nickel aluminum germanide (NiAlGe) (F-43m, No. 216), (110) slab, ISPIN = 1; r²SCAN; electron work function: 4.73 eV
HfZnSi (Pnma), (001) surface; r²SCAN; electron work function: 4.37 eV
L12 Ni3Pt(111) slab (Pm-3m, No. 221); r²SCAN; electron work function: 4.91 eV
Ca-Al compound CaAl3 (P6_3/mmc, No. 194), (10-10) slab; r²SCAN+rVV10; electron work function: 3.14 eV
scandium tantalum sulfide (Sc2TaS6) (P-31m, No. 162), (11-23) slab; r²SCAN+D4; electron work function: 6.40 eV
CsGaIn2Te3Th3(001) slab (C2/m, No. 12); r²SCAN+rVV10; electron work function: 1.09 eV
Ac2Ba2GeSSe2(001) slab (Pmma, No. 51); r²SCAN+rVV10; electron work function: 2.26 eV
Ca-Pd compound CaPd5 (P6/mmm, No. 191), (11-21) slab; r²SCAN; electron work function: 4.47 eV
Ti2O3 (Immm), (150) surface; r²SCAN; electron work function: 2.83 eV; vs measured: Ti2O3 (R-3c): work function 3.9 eV (single crystal, (10-12) face, UHV cleaved)
Sc3ZrN4 (Cmmm), (201) surface; r²SCAN+rVV10; electron work function: 2.33 eV
Mg3In4Ga (I4/mmm), (116) surface; r²SCAN; electron work function: 3.92 eV
Sc2HfGe3 (Cmcm), (001) surface; r²SCAN; electron work function: 3.44 eV
AlGe2Si3Zr3(001) slab (Cmcm, No. 63); r²SCAN; electron work function: 4.22 eV
Pa-Ni compound PaNi5 (P6/mmm, No. 191), (11-20) slab; r²SCAN; electron work function: 4.30 eV
zirconium nickel phosphide (ZrNi3P3) (I4/mmm, No. 139), (109) slab, ISPIN = 1; r²SCAN; electron work function: 4.63 eV
ordered PdGe0.5Si0.5(111) slab (P2_1/m, No. 11); r²SCAN; electron work function: 4.76 eV
Y-Pt-Al compound Y4Pt9Al24 (P-1, No. 2), (001) slab; r²SCAN; electron work function: 4.43 eV
Cu12Si (Im-3), (310) surface; r²SCAN; electron work function: 4.76 eV
tantalum niobium nitride (Ta7Nb12N20) (P-6m2, No. 187), (0001) slab; r²SCAN; electron work function: 6.42 eV
W-Co-Zn compound WCo2Zn (Fm-3m, No. 225), (111) slab; r²SCAN; electron work function: 4.76 eV
thorium titanium nitride (ThTiN2) (Pnma, No. 62), (011) slab; r²SCAN; electron work function: 2.46 eV
Ta-Ni-Be compound TaNi2Be (P6_3/mmc, No. 194), (11-21) slab, ISPIN = 1; GGA-PBEsol; electron work function: 4.63 eV
nickel aluminum silicide (Ni2AlSi) (P6_3/mmc, No. 194), (10-12) slab, ISPIN = 1; r²SCAN; electron work function: 4.47 eV
La-Th compound La2Th (Immm, No. 71), (001) slab; r²SCAN+rVV10; electron work function: 3.01 eV
Ge2NiO6(110) slab (P4_2/mnm, No. 136), ISPIN = 1; r²SCAN; electron work function: 7.88 eV
Pa-Ir-Sn compound PaIrSn (F-43m, No. 216), (100) slab; r²SCAN; electron work function: 3.80 eV
VPt8 (I4/mmm), (301) surface; r²SCAN; electron work function: 5.46 eV
L12 NbRu3(221) slab; r²SCAN; electron work function: 4.35 eV
scandium niobium germanide (Sc4NbGe3) (I4/mcm, No. 140), (101) slab; LDA; electron work function: 3.72 eV
nickel zinc arsenide (NiZnAs) (Pnma, No. 62), (100) slab, ISPIN = 1; r²SCAN; electron work function: 4.28 eV
titanium nitride (Ti5N4) (P-1, No. 2), (-221) slab; r²SCAN; electron work function: 3.05 eV
scandium nickel silicide (ScNi4Si) (Cmmm, No. 65), (131) slab, ISPIN = 1; r²SCAN; electron work function: 4.44 eV